Computed values

compound; theory; remark; result
amorphous Al63Mg21Zr16 oxide; r2SCAN+rVV10; a learned potential made the glass; "Born effective charge averaged over Al atoms 2.82 e; Born effective charge averaged over Mg atoms 2.07 e; Born effective charge averaged over O atoms -1.99 e; Born effective charge averaged over Zr atoms 4.56 e"
glassy 66.2SiO2-25Al2O3-8.8ZrO2 (mol%); r2SCAN+rVV10; a learned potential made the glass; "Born effective charge averaged over Al atoms 2.76 e; Born effective charge averaged over O atoms -1.72 e; Born effective charge averaged over Si atoms 3.19 e; Born effective charge averaged over Zr atoms 4.19 e"
glassy 46.8B2O3-29SiO2-14.5Y2O3-9.7ZnO (mol%); r2SCAN+rVV10; a learned potential made the glass; "Born effective charge averaged over B atoms 2.28 e; Born effective charge averaged over O atoms -1.73 e; Born effective charge averaged over Si atoms 3.29 e; Born effective charge averaged over Y atoms 3.64 e; Born effective charge averaged over Zn atoms 2.08 e"
amorphous As29Ge19Si11Se41; r2SCAN+rVV10; a learned potential made the glass; "Born effective charge averaged over As atoms 0.04 e; Born effective charge averaged over Ge atoms 1.88 e; Born effective charge averaged over Se atoms -1.51 e; Born effective charge averaged over Si atoms 2.27 e"
glassy 86.4SiO2-13.6Na2O (mol%); r2SCAN+rVV10; "a learned potential made the glass; the cells have voids"; "Born effective charge averaged over Na atoms 1.08 e; Born effective charge averaged over O atoms -1.61 e; Born effective charge averaged over Si atoms 3.15 e"
amorphous As39Sb24Se37; r2SCAN+rVV10; a learned potential made the glass; "Born effective charge averaged over As atoms 0.31 e; Born effective charge averaged over Sb atoms 2.59 e; Born effective charge averaged over Se atoms -2.01 e"
amorphous Si21In11Te68; r2SCAN+rVV10; a learned potential made the glass; "Born effective charge averaged over In atoms 2.67 e; Born effective charge averaged over Si atoms 1.87 e; Born effective charge averaged over Te atoms -0.99 e"
glassy Ge9Se83S8; r2SCAN+rVV10; a learned potential made the glass; "Born effective charge averaged over Ge atoms 2.34 e; Born effective charge averaged over S atoms -0.78 e; Born effective charge averaged over Se atoms -0.18 e"
glassy 85.1TiO2-6.4Nb2O5-8.5PbO (mol%); r2SCAN+rVV10; a learned potential made the glass; "Born effective charge averaged over Nb atoms 6.46 e; Born effective charge averaged over O atoms -2.67 e; Born effective charge averaged over Pb atoms 3.50 e; Born effective charge averaged over Ti atoms 5.30 e"
glassy 62ZnO-20WO3-18GeO2 (mol%); r2SCAN+rVV10; a learned potential made the glass; "Born effective charge averaged over Ge atoms 3.40 e; Born effective charge averaged over O atoms -1.93 e; Born effective charge averaged over W atoms 5.21 e; Born effective charge averaged over Zn atoms 2.25 e"
glassy 52ZnO-30SiO2-18WO3 (mol%); r2SCAN+rVV10; a learned potential made the glass; "Born effective charge averaged over O atoms -1.85 e; Born effective charge averaged over Si atoms 3.35 e; Born effective charge averaged over W atoms 5.19 e; Born effective charge averaged over Zn atoms 2.18 e"
glassy 80TeO2–20WO3 (mol%); r2SCAN+rVV10; a learned potential made the glass; "Born effective charge averaged over O atoms -2.21 e; Born effective charge averaged over Te atoms 4.62 e; Born effective charge averaged over W atoms 5.81 e"
glassy 40.5ZrO2-15.6Al2O3-24.3TiO2-19.7SiO2 (mol%); r2SCAN+rVV10; a learned potential made the glass; "Born effective charge averaged over Al atoms 3.01 e; Born effective charge averaged over O atoms -2.22 e; Born effective charge averaged over Si atoms 3.61 e; Born effective charge averaged over Ti atoms 4.52 e; Born effective charge averaged over Zr atoms 5.02 e"
glassy Zr0.87Sc0.13O0.793N0.762; r2SCAN+rVV10; a learned potential made the glass; "Born effective charge averaged over N atoms -3.46 e; Born effective charge averaged over O atoms -2.79 e; Born effective charge averaged over Sc atoms 3.76 e; Born effective charge averaged over Zr atoms 5.02 e"
glassy 19Ta2O5-36.9ZrO2-29.8HfO2-14.3SiO2 (mol%); r2SCAN+rVV10; a learned potential made the glass; "Born effective charge averaged over Hf atoms 5.01 e; Born effective charge averaged over O atoms -2.37 e; Born effective charge averaged over Si atoms 3.77 e; Born effective charge averaged over Ta atoms 5.63 e; Born effective charge averaged over Zr atoms 5.13 e"
amorphous Hf60Y34Si6 oxide; r2SCAN+rVV10; a learned potential made the glass; "Born effective charge averaged over Hf atoms 4.84 e; Born effective charge averaged over O atoms -2.42 e; Born effective charge averaged over Si atoms 3.40 e; Born effective charge averaged over Y atoms 3.87 e"
amorphous Si72B28 oxynitride with 51% N; r2SCAN+rVV10; a learned potential made the glass; "Born effective charge averaged over B atoms 2.14 e; Born effective charge averaged over N atoms -2.13 e; Born effective charge averaged over O atoms -1.83 e; Born effective charge averaged over Si atoms 3.28 e"
glassy 70.8ZnO-12.4Al2O3-11.2WO3-5.6MgO (mol%); r2SCAN+rVV10; a learned potential made the glass; "Born effective charge averaged over Al atoms 2.81 e; Born effective charge averaged over Mg atoms 2.12 e; Born effective charge averaged over O atoms -2.00 e; Born effective charge averaged over W atoms 5.50 e; Born effective charge averaged over Zn atoms 2.13 e"
glassy 66.3HfO2-28.4SiO2-5.3Ta2O5 (mol%); r2SCAN+rVV10; a learned potential made the glass; "Born effective charge averaged over Hf atoms 4.80 e; Born effective charge averaged over O atoms -2.20 e; Born effective charge averaged over Si atoms 3.55 e; Born effective charge averaged over Ta atoms 5.32 e"
glassy Ge35As30S35; r2SCAN+rVV10; a learned potential made the glass; "Born effective charge averaged over As atoms -0.10 e; Born effective charge averaged over Ge atoms 1.97 e; Born effective charge averaged over S atoms -1.92 e"
glassy 60.2Ga2O3·25In2O3·14.8ZnO; r2SCAN+rVV10; a learned potential made the glass; "Born effective charge averaged over Ga atoms 2.95 e; Born effective charge averaged over In atoms 3.27 e; Born effective charge averaged over O atoms -2.04 e; Born effective charge averaged over Zn atoms 2.16 e"
glassy Sb5Se87Te8; r2SCAN+rVV10; a learned potential made the glass; "Born effective charge averaged over Sb atoms 2.67 e; Born effective charge averaged over Se atoms -0.23 e; Born effective charge averaged over Te atoms 1.09 e"
glassy 21.3Ga2O3-20.6In2O3-41.1SnO2-17ZnO (mol%); r2SCAN+rVV10; a learned potential made the glass; "Born effective charge averaged over Ga atoms 3.03 e; Born effective charge averaged over In atoms 3.33 e; Born effective charge averaged over O atoms -2.09 e; Born effective charge averaged over Sn atoms 4.04 e; Born effective charge averaged over Zn atoms 2.20 e"
glassy 56ZrO2·44HfO2; r2SCAN+rVV10; a learned potential made the glass; "Born effective charge averaged over Hf atoms 5.04 e; Born effective charge averaged over O atoms -2.55 e; Born effective charge averaged over Zr atoms 5.15 e"